compound	system	functional	remark	EB(Ti 2p3/2) (EF = 0, calibrated to one experimental line) [eV]
bare TiN(100)	surface Ti atom (bonded to 5 N, and to C of the adsorbate; 0.1 Å below the adsorbate-free surface's top heavy atom; one of 2 alike) beside intact adsorbed AlMe3, coverage 0.86 per nm²	PBEsol ΔSCF on r²SCAN+rVV10 geometries	its lab check passed, but had no case like this; its calibration, in a metal, may not carry over	454.82
pristine (001) facet of C54-type TiSi₂	surface Ti atom (bonded to 8 Si, and to F of the adsorbate; 0.1 Å above the adsorbate-free surface's top heavy atom; one of 2 alike) beside intact adsorbed BF3, coverage = 0.64/nm2	PBEsol ΔSCF on r²SCAN+rVV10 geometries	its lab check passed, but had no case like this; the thin slab distorts; the surface is metastable, as it has a lower form; its calibration, in a metal, may not carry over	454.08